First-principles data

Formula & Symmetry & Functional & Result \\
\hline
MgTiGa2 & P4/mmm & HSE06 hybrid DFT & elastic stiffness coefficient c$_{13}$ 55.34 GPa; elastic stiffness coefficient c$_{33}$ 186.2 GPa; elastic stiffness coefficient c$_{44}$ 66.23 GPa; Poisson's ratio (Voigt–Reuss–Hill average) 0.204; v$_L$ (polycrystal) 5.853 km/s; S-wave velocity of the polycrystalline material 3.567 km/s \\
SrAuZnGa & R3m & DFT (PBEsol) & elastic stiffness coefficient c$_{13}$ 24.81 GPa; elastic stiffness coefficient c$_{33}$ 72.76 GPa; elastic stiffness coefficient c$_{44}$ 15.47 GPa; Poisson's ratio (Voigt–Reuss–Hill average) 0.315; v$_L$ (polycrystal) 3.365 km/s; S-wave velocity of the polycrystalline material 1.750 km/s \\
Sc$_3$NiIn$_2$ & P4/mmm & DFT (PBEsol) & elastic stiffness coefficient c$_{13}$ 69.66 GPa; elastic stiffness coefficient c$_{33}$ 110.9 GPa; elastic stiffness coefficient c$_{44}$ 57.68 GPa; max. atomic spin moment m$_s$ 0.275 μ_B; direction-averaged Drude plasma frequency 4.079 eV; ω$_p$ (basal plane) 4.203 eV \\
CsKS & P4$_2$/mmc & DFT (PBEsol) & elastic stiffness coefficient c$_{13}$ 10.36 GPa; elastic stiffness coefficient c$_{33}$ 31.12 GPa; elastic stiffness coefficient c$_{44}$ 2.83 GPa; Poisson's ratio (Voigt–Reuss–Hill average) 0.358; v$_L$ (polycrystal) 2.899 km/s; S-wave velocity of the polycrystalline material 1.364 km/s \\
TaNiGe & P-6m2 & DFT (PBEsol) & elastic stiffness coefficient c$_{13}$ 166.8 GPa; elastic stiffness coefficient c$_{33}$ 259.2 GPa; elastic stiffness coefficient c$_{44}$ 105.7 GPa; Poisson's ratio (Voigt–Reuss–Hill average) 0.324; v$_L$ (polycrystal) 5.132 km/s; S-wave velocity of the polycrystalline material 2.618 km/s \\
RhPt$_2$Pd & P4/mmm & HSE06 hybrid DFT & elastic stiffness coefficient c$_{13}$ 224.0 GPa; elastic stiffness coefficient c$_{33}$ 297.9 GPa; elastic stiffness coefficient c$_{44}$ 77.89 GPa; Poisson's ratio (Voigt–Reuss–Hill average) 0.391; v$_L$ (polycrystal) 4.382 km/s; S-wave velocity of the polycrystalline material 1.852 km/s \\
CaLaTeSe & R3m & DFT (PBEsol) & elastic stiffness coefficient c$_{13}$ 44.24 GPa; elastic stiffness coefficient c$_{33}$ 79.44 GPa; elastic stiffness coefficient c$_{44}$ 46.28 GPa; direction-averaged Drude plasma frequency 3.523 eV; ω$_p$ (basal plane) 3.686 eV; ω$_p$ ∥ c 3.171 eV \\
Ba$_2$CuZn & R3m & rVV10 & elastic stiffness coefficient c$_{13}$ 9.92 GPa; elastic stiffness coefficient c$_{33}$ 21.79 GPa; elastic stiffness coefficient c$_{44}$ 5.34 GPa; Poisson's ratio (Voigt–Reuss–Hill average) 0.319; v$_L$ (polycrystal) 2.377 km/s; S-wave velocity of the polycrystalline material 1.226 km/s \\